First-principles data

When Ru<sub>2</sub>Sb<sub>3</sub> in R-3c, rhombohedral (lattice parameters set to Fe<sub>2</sub>Sb<sub>3</sub> values) is calculated with PBEsol, the electronic DOS in a window of about ±0.2 eV centered on the Fermi energy is 0.562 states/eV per atom.

We ran HSE06 on FePdAs in P4/nmm, tetragonal and found that its computed E<sub>g</sub> is 0.00 eV.

We ran r2SCAN on UNi<sub>4</sub>Al in F-43m, cubic (+2% (001) biaxial strain) (remark: without LO-TO splitting) and found that its highest-frequency Γ mode without LO–TO splitting is 366 cm^-1.

When MgLa<sub>2</sub>MoO<sub>6</sub> in R-3, rhombohedral is calculated with LAK, the electronic DOS in a window of about ±0.2 eV centered on the Fermi energy is 0.456 states/eV per atom, the spin polarization near the Fermi level is 100 % and the maximum local spin moment is 1.645 μB.